First-principles data

Within r²SCAN, Hf₁₆AgC₁₂S₈ (P2/m) is found to have a net magnetic moment of 0.0 μB/atom.